compound, space group, functional, theoretical Eg [eV]
RbCsAu4P2, I-4m2, HSE06, 1.7